DFT results

Crystal & Space group & Functional & Volume [Å³/atom] \\
\hline
InGaMgO4 & R3m & DFT (r2SCAN) & 12 \\